Simulation summary

* a bilayer of WSSe (Se-W-S from the bottom) on WSSe (S-W-Se from the bottom) sliding from AbA BcB to AbA CaC stacking, at +4% biaxial strain, sites lettered from the bottom, anions in capitals: r2SCAN+rVV10 (remark: not checked against measurements) sliding energy barrier per unit area 1.556 meV/Å^2, interlayer shear strength 404 MPa, monolayer 2D elastic constant C11 109.2 N/m, monolayer 2D elastic constant C12 23.8 N/m